Crystal  Symmetry  Method  Result
cubic Al1 Co1 Fe1 Ir1  F-43m, No. 216  DFT (r2SCAN)  site moments (Fe) 3.22 μB; site moments (Co) 1.63 μB; site moments (Ir) 0.44 μB; site moments (Al) -0.04 μB
cubic Cu1 Mg1 Y4  F-43m, No. 216  DFT (r2SCAN)  site moments (Mg) 0.04 μB
orthorhombic Fe1 Pt2 Zn1  Pmmm, No. 47  DFT (r2SCAN)  site moments (Fe) 3.38 μB; site moments (Pt) 0.27 μB
tetragonal Ag2 Mg1 Zr1  P4/mmm, No. 123  DFT (r2SCAN)  site moments (Zr) 0.53 μB
Sr6BiFe(BO3)6  R-3  r2SCAN+U  site moments (Fe) 4.05 μB
cubic Co1 La8 Mn7 O24  Pm-3m, No. 221  r2SCAN+U  site moments (Co) 0.66 μB
orthorhombic Eu2 Pd1 Zn1  Pmc2_1, No. 26  DFT (r2SCAN)  site moments (Pd) -0.06 μB
monoclinic K2 Mn1 S6 U2  C2/m, No. 12  r2SCAN+rVV10  site moments (Mn) 4.38 μB; site moments (U) 1.96 μB
triclinic Cl9 Te1 W1  P-1, No. 2  r2SCAN+U+rVV10  site moments (W) 0.61 μB
trigonal Cl6 Cr1 Cs1 V1  P312, No. 149  r2SCAN+U+rVV10  site moments (Cr) 2.82 μB; site moments (V) 2.45 μB
orthorhombic Al1 Cr2 Pt5  Pbam, No. 55  DFT (r2SCAN)  site moments (Cr) 3.24 μB; site moments (Al) -0.04 μB
NiPd8Cu2  C2/m  DFT (r2SCAN)  site moments (Ni) 1.26 μB; site moments (Cu) 0.04 μB
hexagonal Al5 Ba2 Ga1 Sr3  P-6m2, No. 187  DFT (r2SCAN)  site moments (Ga) 0.08 μB
TiCoRhCu  Pmmm  DFT (r2SCAN)  site moments (Ti) -0.41 μB; site moments (Co) 1.37 μB; site moments (Rh) 0.16 μB
tetragonal Al1 Co5 Ti4  P4/mmm, No. 123  DFT (r2SCAN)  site moments (Al) -0.05 μB
tetragonal LaCmV2O8  I-4m2, No. 119  DFT (r2SCAN)  site moments (Cm) 6.48 μB